Simulation summary

Formula, Symmetry, System, Theory, Remark, Result
ZrTa₈AlC₆, #187, +1.6% equibiaxial strain in (0001), PBEsol, -, lattice constant a 3.162 angstrom; lattice parameter c 24.59 angstrom; D_calc 12.77 g/cm³; mean NN distance 2.299 angstrom; shortest Al–neighbor distance in the first coordination shell 2.859 angstrom; distance from aluminum to the furthest atom in its first coordination sphere 3.162 angstrom
VMn₃N, #221, -, revPBE, doubtful: it includes the strain energy of another functional's geometry, heat of formation -0.2 eV atom⁻¹
TiPt2S2Se4, -, "sheet, -2% uniaxial strain along a shortest lattice vector", GFN1-xTB (tight binding), -, "orientationally averaged effective hole mass (harmonic average) 0.652 m_e; strain energy 1.928 meV per atom; in-plane uniaxial stress (+ tensile, − compressive) -0.831 N/m"
Y₂CNIBr, -, "two-dimensional crystal, at the lattice parameters of La₂CNIBr", PBEsol, -, electronic density of states near the Fermi level (within about 0.2 eV) 0.209 states/eV per atom